1. 4H-SiC (No. 186), Cl_C–Mg_Si center, 4H polytype, charge +1, Cs symmetry, atom: the defect's Mg, with 3 C and 1 Cl as neighbours: r2SCAN (remark: the structure may be metastable in r2SCAN) single-atom (Einstein) wavenumber (stiffest axis, with all other atoms held) 468 cm-1, single-atom (Einstein) wavenumber (middle axis, with all other atoms held) 459 cm-1, single-atom (Einstein) wavenumber (softest axis, with all other atoms held) 336 cm-1
2. BN (F-43m), C on B's site, charge +1, Td symmetry, atom: the defect's C, with 4 N as neighbours: RPBE at r2SCAN's lattice single-atom (Einstein) wavenumber (stiffest axis, with all other atoms held) 943 cm-1
3. HfO2 (Pca21), N on O's site next to N on O's site, charge +1, at a 3-fold site of O, C1 symmetry, atom: the other of the defect's two N, with 1 N, 4 Hf and 2 O as neighbours: r2SCAN single-atom (Einstein) wavenumber (stiffest axis, with all other atoms held) 821 cm-1, single-atom (Einstein) wavenumber (middle axis, with all other atoms held) 542 cm-1, single-atom (Einstein) wavenumber (softest axis, with all other atoms held) 421 cm-1
4. 2H-AlN, Si_Al–Zr_Al center, charge +1, C1 symmetry, atom: the defect's Si, with 4 N as neighbours: PBEsol at r2SCAN's lattice single-atom (Einstein) wavenumber (stiffest axis, with all other atoms held) 570 cm-1